formula  symmetry  method  result
W2O3(PO4)2  Pnma  r2SCAN meta-GGA  average phonon frequency of the W atoms 197 1/cm; average phonon frequency of the P atoms 651 1/cm; average phonon frequency of the O atoms 516 1/cm
MgSiAsP  I2₁2₁2₁  r2SCAN meta-GGA  average phonon frequency of the Mg atoms 243 1/cm; average phonon frequency of the Si atoms 345 1/cm; average phonon frequency of the As atoms 171 1/cm; average phonon frequency of the P atoms 286 1/cm
C12H12N2O6  P-1  r2SCAN+rVV10  average phonon frequency of the C atoms 880 1/cm; average phonon frequency of the H atoms 1674 1/cm; average phonon frequency of the O atoms 492 1/cm; average phonon frequency of the N atoms 777 1/cm
BaCaCdSb₂  Cmc2₁  r2SCAN+rVV10  average phonon frequency of the Ba atoms 77 1/cm; average phonon frequency of the Ca atoms 160 1/cm; average phonon frequency of the Cd atoms 93 1/cm; average phonon frequency of the Sb atoms 103 1/cm
NaAsS₂  P2₁/c  r2SCAN meta-GGA  average phonon frequency of the Na atoms 147 1/cm; average phonon frequency of the As atoms 164 1/cm; average phonon frequency of the S atoms 215 1/cm
CaCu5-type YNi₅  -  r2SCAN meta-GGA  average phonon frequency of the Y atoms 136 1/cm; average phonon frequency of the Ni atoms 197 1/cm
EuBi₂O₄Cl  P4/mmm  r2SCAN meta-GGA  average phonon frequency of the Eu atoms 140 1/cm; average phonon frequency of the Bi atoms 112 1/cm; average phonon frequency of the O atoms 385 1/cm; average phonon frequency of the Cl atoms 115 1/cm
Sn₂GeSi  I-42d  r2SCAN meta-GGA  average phonon frequency of the Sn atoms 129 1/cm; average phonon frequency of the Ge atoms 177 1/cm; average phonon frequency of the Si atoms 303 1/cm